Calculated properties

We ran WC on Sr3PbTe4 (Pm-3m) (remark: doubtful: it includes the strain energy of another functional's geometry) and found that its energy of mixing from SrTe and PbTe in the Fm-3m structure is 12.77 meV/atom.